{"compound": "gas-phase oxidative addition Cu(hfac) + SiH2Cl2 → CuH(SiHCl2)(hfac)", "system": "hfac: hexafluoroacetylacetonate", "method": "ωB97X-D3(BJ)", "remark": "a species has a lower, rearranged form; a species is a high-lying triplet, not what would really form", "Hirshfeld charge of the copper atom in the product [e]": 0.48}
{"compound": "Co on Mo(110)-supported pseudomorphic bilayer Pd (one adatom)", "method": "RPBE", "remark": "the same calculation in r2SCAN+rVV10 missed its lab check on metal adatoms; probably depends on the cell's size; the added element's arrangement is assumed", "adsorption energy relative to the free atom (negative = bound) [eV]": -3.246}
{"compound": "added Rh atom in a-MgSiO3", "system": "Fermi level at mid-gap", "method": "HSE06 on r2SCAN geometries", "remark": "not checked against measurements; a learned potential made the glass", "ground-state charge state [e]": 1}
{"compound": "one F atom on free-standing graphene with a six-atom hole (one ring) whose 6 rim atoms each carry one F", "system": "at the transition state for passing through", "method": "r2SCAN+rVV10", "remark": "changing places with one of the sheet's atoms may be far easier; changing places with one of the sheet's atoms is probably far easier; the spin state depends on the k-mesh", "total magnetization [μB]": 1}
{"compound": "GaP", "system": "He_{i} defect, in the lowest form on its migration path", "method": "DFT (PBEsol)", "remark": "not checked against measurements", "V_rel (q = 0) [Å^3]": 4.1}
{"compound": "clean Al(111) single-crystal surface", "system": "ordered monolayer of the alkyne C8H6 (R-C≡CH → RCC* + ½ H2, R = phenyl), 3.63 molecules per nm², 1 per cell", "method": "rev-vdW-DF2", "remark": "not checked against measurements; a thicker slab binds a little more weakly", "reaction energy per molecule relative to the uncoated surface and gas-phase molecules (negative = favorable) [eV]": -0.87, "reaction energy per unit area relative to the uncoated surface and gas-phase molecules (negative = favorable) [eV/nm²]": -3.1}
{"compound": "wurtzite AlN", "space_group": "P63mc", "system": "Pt on Al's site, charge +1, spin 1, about C3v symmetry, nucleus: N with 4 Al at 1.87 to 1.90 Å, 4.79 Å from the atom with the most spin, mean of 6 alike", "method": "r2SCAN on HSE06 geometries", "e²Qq/h (¹⁴N) [MHz]": -0.11, "Voronoi spin population of the atom [electrons]": 0.019}
{"compound": "an O vacancy near the interface of amorphous SiO2 on β-Ga2O3(-201)", "system": "5.1 Å into the amorphous SiO2 from interface 1, total charge 0, reaction: Si-Si + H2 → Si-H + H-Si", "method": "HISS", "remark": "one path at one site in one model; the reactants have a lower arrangement; not checked against measurements", "activation energy of the forward reaction [eV]": 1.96, "total-energy change from initial to final state [eV]": -0.91}
{"compound": "monoclinic ZrO2", "space_group": "P21/c", "system": "Rh_{Zr} defect, charge +1, spin 1, about C1 symmetry, nucleus: O with 1 Rh at 2.08 Å and 3 Zr at 2.18 to 2.32 Å, 2.08 Å from the atom with the most spin", "method": "PBEsol on HSE06 geometries", "¹⁷O isotropic hyperfine coupling constant [MHz]": -1.74, "electron–nuclear dipolar coupling constant T for ¹⁷O (A∥ = A_iso + 2T) [MHz]": -2.57, "e²qQ/h for ¹⁷O [MHz]": -4.10, "Voronoi spin population of the atom [electrons]": 0.024}
{"compound": "CH3OH(ad) → CH3O(ad) + H(ad) on EtCp/Ir(111) (EtCp precoverage 1.9 × 10¹⁴ cm⁻²)", "system": "1.61 nm² cell", "method": "harmonic transition-state theory on RPBE//rev-vdW-DF2", "remark": "the reactant is unbound in this method, so this means little", "log₁₀ of the forward rate constant kf (s⁻¹) at 200 °C": 2.5, "log₁₀ of the forward rate constant kf (s⁻¹) at 300 °C": 4.1, "log₁₀ of the forward rate constant kf (s⁻¹) at 400 °C": 5.2}
{"compound": "intermediate of the gas-phase protolysis ScCp3 + N2H4 → Sc(NH2NH)Cp2 + CpH", "system": "singlet, whose only reacting bonds are the old H-N and the new Sc-N", "method": "ωB97M-V//ωB97X-D3(BJ)", "remark": "not checked against measurements", "relative enthalpy ΔH at 298 K (isolated reactants taken as zero) [kJ mol⁻¹]": -23.0}
{"compound": "monoclinic Ga2O3", "system": "(Zn_{Ga}–Zn_{Ga}) defect complex, in its lowest form at each charge", "method": "hybrid DFT (HSE06)", "remark": "the pair may not be bound; not checked against measurements", "hydrostatic strain-induced shift in formation energy for charge state q = -2 at ΔV/V = -1.5%, with EF at the valence band maximum [meV]": 108, "hydrostatic strain-induced shift in formation energy for charge state q = -2 at ΔV/V = +1.5%, with EF at the valence band maximum [meV]": -112, "ΔE_form (-2% biaxial strain, (001) plane, q = -2, EF at VBM) [meV]": 155, "ΔE_form (+2% biaxial strain, (001) plane, q = -2, EF at VBM) [meV]": -405, "change in defect formation energy at -1% strain under uniaxial stress along [100], charge state -2, Fermi level at the VBM [meV]": 21, "change in defect formation energy at +1% strain under uniaxial stress along [100], charge state -2, Fermi level at the VBM [meV]": -28}
{"compound": "the reaction Si3H8* → SiH3SiH2* + SiH3* on Si-terminated NbSi2(10-12) precovered with 7.8 CH3O per nm²", "system": "1.53 nm² cell", "method": "r2SCAN+rVV10//rev-vdW-DF2", "remark": "the same calculation in rev-vdW-DF2 missed its lab check on clean surfaces' barriers; the surface itself rearranges; an adsorbed state may be short-lived; the layer rearranges into a higher form than its reference, and a lower one may exist; only an estimate, as no saddle converged", "transition-state energy relative to the separately adsorbed products [eV]": 1.92}
{"compound": "gas-phase dissociative electron attachment e⁻ + AcOtBu → tBu⁻ + OAc", "system": "parent molecule: tert-butyl acetate", "method": "CCSD(T)//ωB97X-D3(BJ)", "remark": "not checked against measurements", "thermochemical reaction threshold ΔE(0 K) [eV]": 3.85}
{"compound": "surface-hydroxylated m-HfO2(-111) (2.3 OH_t and 2.3 OH_br per nm²)", "system": "C atom (in C9H17N2Zr; bonded to H, 2 C and Zr; one of 5 alike) of the adsorbed product of the step O-H* + ZrCp(NMe2)3 → O-Zr(C5H5)(NMe2)2* + HNMe2, coverage 0.76 per nm²", "method": "PBEsol ΔSCF on r2SCAN+rVV10 geometries", "remark": "not checked against measurements; the product may have lower forms", "core-level shift of C 1s relative to C bonded to H, 2 C and Zr in gaseous ZrCp(NMe2)3 [eV]": -0.22}
{"compound": "(2×1)-reconstructed Si0.5Ge0.5(100) surface with each dimer atom terminated by one hydrogen atom", "system": "etch step (*Ge)2(*SiH)Ge• + SF4(g) → (*Ge)2(*SiH)GeF + SF3(g) (the dangling bond taking F from SF4), 1.22 nm² cell", "method": "transition-state theory on rev-vdW-DF2//r2SCAN+rVV10", "remark": "r2SCAN+rVV10 missed its lab check on barriers; one random arrangement of the alloy; semilocal DFT tends to lower or remove radicals' barriers", "log10 of the reaction rate per free site in s⁻¹ from the gas phase at 1 Torr and 25 °C": 3.3, "log10 of the reaction rate per free site in s⁻¹ from the gas phase at 1 Torr and 250 °C": 2.7, "log10 of the reaction rate per free site in s⁻¹ from the gas phase at 1 Torr and 600 °C": 2.6, "log10(k/s⁻¹) for barrier crossing from the adsorbed state at 25 °C": 7.2, "log10(k/s⁻¹) for barrier crossing from the adsorbed state at 250 °C": 9.7, "log10(k/s⁻¹) for barrier crossing from the adsorbed state at 600 °C": 11.0}